LiCu2Si (#225) was studied in GGA-PBEsol, where its electronic density of states near the Fermi level (within about 0.2 eV) equals 0.221 states/eV per atom, its mean Fermi speed equals 10.71 10⁵ m/s, its directionally averaged bare plasma frequency equals 7.695 eV and its directionally averaged resistivity–mean free path product equals 9.045 10⁻¹⁶ Ω m². TiCuSi2 (#129) was studied in r2SCAN meta-GGA, where its electronic density of states near the Fermi level (within about 0.2 eV) equals 0.468 states/eV per atom. Within GGA-PBEsol, Au4Al3 (I4/mmm) is found to have an electronic density of states near the Fermi level (within about 0.2 eV) of 0.153 states/eV per atom. TiPtCuZn (I-4m2) was studied in r2SCAN+rVV10, where its electronic density of states near the Fermi level (within about 0.2 eV) equals 0.704 states/eV per atom and its mean Fermi speed equals 3.375 10⁵ m/s. Hf3Te2 (#139) (uniaxial strain ∥ [100]: +4.5%) was studied in GGA-PBEsol, where its electronic density of states near the Fermi level (within about 0.2 eV) equals 0.495 states/eV per atom. Within HSE06 hybrid DFT, Au3Ag2 (#12) (external pressure of 4 GPa) is found to have an electronic density of states near the Fermi level (within about 0.2 eV) of 0.212 states/eV per atom. Pt2CuZn (P4/mmm) was studied in OFR2, where its electronic density of states near the Fermi level (within about 0.2 eV) equals 0.463 states/eV per atom and its mean Fermi speed equals 5.748 10⁵ m/s. rock salt ScSe ((001) biaxial strain, ε = +2%) was studied in GGA-PBEsol, where its electronic density of states near the Fermi level (within about 0.2 eV) equals 0.627 states/eV per atom, its mean Fermi speed equals 6.371 10⁵ m/s, its energy relative to the unstrained structure equals 11.37 meV per atom and its ⟨σ∥⟩ (tension positive) equals 4.332 GPa. MoAl2Cu (#47) was studied in GGA-PBEsol, where its electronic density of states near the Fermi level (within about 0.2 eV) equals 0.544 states/eV per atom, its mean Fermi speed equals 5.094 10⁵ m/s, its polycrystalline shear modulus in the Voigt-Reuss-Hill approximation equals 61.56 GPa, its Hill-averaged Young's modulus equals 163.0 GPa, its directionally averaged bare plasma frequency equals 5.659 eV and its directionally averaged resistivity–mean free path product equals 8.950 10⁻¹⁶ Ω m². Within vdW-DF-C09, Hg3Zn2Al (Cmmm) (remark: doubtful: it relaxed to a cell whose proportions differ from the given one's by over 8%) is found to have an electronic density of states near the Fermi level (within about 0.2 eV) of 0.279 states/eV per atom. Within HSE03, YPd2Al (#194) is found to have an electronic density of states near the Fermi level (within about 0.2 eV) of 0.483 states/eV per atom. Within optB88-vdW, LaRu2Si2N (#139) (uniaxial strain ∥ [110]: -3%) is found to have an electronic density of states near the Fermi level (within about 0.2 eV) of 0.320 states/eV per atom, an energy relative to the unstrained structure of 8.792 meV per atom and a uniaxial stress (+ tensile, − compressive) of -5.816 GPa. C49-TiSi2 ((100) biaxial strain, ε = +2%) was studied in GGA-PBEsol, where its electronic density of states near the Fermi level (within about 0.2 eV) equals 0.269 states/eV per atom, its energy relative to the unstrained structure equals 9.065 meV per atom and its ⟨σ∥⟩ (tension positive) equals 5.101 GPa. Within r2SCAN+rVV10, In2Ga2PSb3 (#160) is found to have an electronic density of states near the Fermi level (within about 0.2 eV) of 0.025 states/eV per atom. Ti3Ni2Ga (#123) was studied in GGA-PBEsol, where its electronic density of states near the Fermi level (within about 0.2 eV) equals 1.085 states/eV per atom, its polycrystalline shear modulus in the Voigt-Reuss-Hill approximation equals 44.97 GPa, its Hill-averaged Young's modulus equals 122.6 GPa, its elastic stiffness constant C11 equals 179.5 GPa, its elastic stiffness constant C12 equals 121.7 GPa and its elastic stiffness constant C13 equals 135.4 GPa. Mo2IrZn (#123) was studied in WC, where its electronic density of states near the Fermi level (within about 0.2 eV) equals 0.883 states/eV per atom and its mean Fermi speed equals 3.744 10⁵ m/s. Within SCAN, MgYCu2 (#225) (lattice fixed to that of MgYAu2) is found to have an electronic density of states near the Fermi level (within about 0.2 eV) of 0.755 states/eV per atom and a mean Fermi speed of 4.993 10⁵ m/s. Within r2SCAN meta-GGA, Y2NiN2 (#139) is found to have an electronic density of states near the Fermi level (within about 0.2 eV) of 0.167 states/eV per atom and a ρλ figure of merit for basal-plane transport of 132.5 10⁻¹⁶ Ω m². ZnSbP (#156) (lattice fixed to that of HgSbP) was studied in DFT-LDA, where its electronic density of states near the Fermi level (within about 0.2 eV) equals 0.236 states/eV per atom and its mean Fermi speed equals 4.983 10⁵ m/s. WNi2 (Immm) was studied in r2SCAN meta-GGA, where its electronic density of states near the Fermi level (within about 0.2 eV) equals 0.567 states/eV per atom, its mean Fermi speed equals 4.356 10⁵ m/s, its polycrystalline shear modulus in the Voigt-Reuss-Hill approximation equals 110.1 GPa, its Hill-averaged Young's modulus equals 291.3 GPa, its VRH Poisson's ratio equals 0.323 and its vL (polycrystal) equals 5.537 km/s. SnGe2Pb5 (#160) was studied in optB88-vdW, where its electronic density of states near the Fermi level (within about 0.2 eV) equals 0.254 states/eV per atom. TaCu2Al (#99) was studied in r2SCAN meta-GGA, where its electronic density of states near the Fermi level (within about 0.2 eV) equals 0.369 states/eV per atom, its mean Fermi speed equals 6.055 10⁵ m/s, its directionally averaged bare plasma frequency equals 5.367 eV, its ħω_p,ab equals 5.495 eV, its Drude plasma energy ħω_p along the c axis equals 5.102 eV and its directionally averaged resistivity–mean free path product equals 11.26 10⁻¹⁶ Ω m². Within HSE12, Zr6PtIn (#200) is found to have an electronic density of states near the Fermi level (within about 0.2 eV) of 0.709 states/eV per atom, a polycrystalline shear modulus in the Voigt-Reuss-Hill approximation of 53.04 GPa, a Hill-averaged Young's modulus of 138.8 GPa, an elastic stiffness constant C11 of 225.0 GPa, an elastic stiffness constant C12 of 68.73 GPa and an elastic stiffness constant C44 of 40.73 GPa. orthorhombic VIr was studied in r2SCAN meta-GGA, where its electronic density of states near the Fermi level (within about 0.2 eV) equals 0.504 states/eV per atom and its mean Fermi speed equals 3.122 10⁵ m/s. Within HSE06 hybrid DFT, BaPdInSn (#160) is found to have an electronic density of states near the Fermi level (within about 0.2 eV) of 0.442 states/eV per atom and a mean Fermi speed of 6.072 10⁵ m/s. MnPt5 (#65) ((010) biaxial strain, ε = +2%) was studied in HSE06 hybrid DFT, where its electronic density of states near the Fermi level (within about 0.2 eV) equals 0.436 states/eV per atom, its degree of spin polarisation around EF equals 9.08 %, its maximum site-projected spin moment equals 4.363 Bohr magnetons, its energy relative to the unstrained structure equals 8.424 meV per atom and its ⟨σ∥⟩ (tension positive) equals 4.540 GPa. TiTaWMo (#35) was studied in r2SCAN+SOC, where its electronic density of states near the Fermi level (within about 0.2 eV) equals 1.064 states/eV per atom and its mean Fermi speed equals 3.710 10⁵ m/s. Within DFT-LDA, SnGe (P3m1) (at 3 GPa) is found to have an electronic density of states near the Fermi level (within about 0.2 eV) of 0.115 states/eV per atom. Hf4FeNi (#123) was studied in HSE06 hybrid DFT, where its electronic density of states near the Fermi level (within about 0.2 eV) equals 0.747 states/eV per atom. HfCoP (P-6m2) was studied in HISS+SOC, where its electronic density of states near the Fermi level (within about 0.2 eV) equals 0.351 states/eV per atom and its mean Fermi speed equals 5.643 10⁵ m/s. TiNbVW (#216) ((001) biaxial strain, ε∥ = +1.5%, ε⊥ = 0) was studied in r2SCAN meta-GGA, where its electronic density of states near the Fermi level (within about 0.2 eV) equals 1.659 states/eV per atom, its mean Fermi speed equals 3.725 10⁵ m/s, its energy relative to the unstrained structure equals 9.152 meV per atom and its ⟨σ∥⟩ (tension positive) equals 5.936 GPa. Rh4SiP (#166) was studied in optB88-vdW, where its electronic density of states near the Fermi level (within about 0.2 eV) equals 0.501 states/eV per atom.